crystal & space group & case & theory & result \\
\hline
Pb₄MgSe₅ & C2/m, #12 & - & HSE & calculated least direct gap 1.28 eV \\
L12 Cu3Al & Pm-3m & - & r²SCAN, from the optical spectrum & plasma energy of the free electrons 9.02 eV \\
Zn₃InNS₃ & R3m, #160 & - & HSE06 with spin-orbit coupling where it matters, at 300 K & density-of-states mass of the electrons in HSE06 0.18 mₑ \\
NaYZn2Te4 & P-3m1 & - & r²SCAN+rVV10 & bulk modulus 39 GPa \\
MgPtSi & Pnma, #62 & - & r²SCAN & formation energy -0.77 eV/atom \\
Cs3AsTe3 & P21/m & (110) surface & r²SCAN+rVV10 & surface energy 0.24 J/m2 \\
AgNbSe3 & Pnma & - & HSE & calculated least direct gap 0.31 eV \\
LiTb2Ir2 & Immm & - & r²SCAN+rVV10 & bulk modulus 98 GPa \\
Ni₃ZnAl₂ & P3̄m1, #164 & - & r²SCAN & bulk modulus 173 GPa \\
MgHgSn2P4 & I-4 & - & strained cells' stresses (r²SCAN+rVV10) & longitudinal modulus, as AMSET was given it 107 GPa \\
HfTiN & Cmmm & - & the bands' velocities (r²SCAN, with PBEsol's spin-orbit correction) & plasma energy in r2SCAN 3.72 eV \\
Cs₂NaInSb₂ & Ibam, #72 & temperature: 300 & Boltzmann equation in r²SCAN+rVV10 & mean lattice thermal conductivity in r2SCAN with dispersion forces at 300 K 1.19 W/(m K); lattice thermal conductivity in its worst direction at 300 K by the Boltzmann equation in r2SCAN 0.61 W/(m K); ratio of the best direction's lattice thermal conductivity to the worst's at 300 K by the Boltzmann equation in r2SCAN 2.79; mean width of the phonons, as a share of their frequency, at 300 K by the Boltzmann equation in r2SCAN 2.00 %; share of the lattice thermal conductivity that is tunnelling between modes at 300 K by the Boltzmann equation in r2SCAN 5.00 % \\
TiAl2B6 & P6/mmm & - & r²SCAN & shear modulus 147 GPa; Young's modulus 359 GPa \\
Ag₂ZnSnTe₄ & I4̄, #82 & - & r²SCAN+rVV10 & magnetic moment 0.00 μB/atom \\
LiAuIn & P63/mmc & - & r²SCAN & magnetic moment 0.00 μB/atom \\
AgCuInGaTe₄ & I4̄, #82 & temperature: 300 & r²SCAN+rVV10 & lattice thermal conductivity in its best direction at 300 K by the Boltzmann equation in r2SCAN 3.57 W/(m K); mean lattice thermal conductivity with one isotope of each element at 300 K by the Boltzmann equation in r2SCAN 3.48 W/(m K); share of the heat-carrying phonons' scattering that is by four-phonon collisions at 300 K by the Boltzmann equation in r2SCAN 22.0 %; free path beyond which half of the heat is carried at 300 K by the Boltzmann equation in r2SCAN 116.5 nm; lattice thermal conductivity along a at 300 K by the Boltzmann equation in r2SCAN 3.57 W/(m K); lattice thermal conductivity along b at 300 K by the Boltzmann equation in r2SCAN 3.57 W/(m K) \\